Calculated properties

formula  symmetry  method  compression modulus [GPa]
strontium aluminum oxide Sr2Al2O5  C2/m, No. 12  PET-OMat-S (machine-learned potential)  108